At the PBEsol level, Rb2ScInBr6 [R3] (keeping the K2ScInBr6 lattice) shows a low-frequency dielectric constant of 11.5.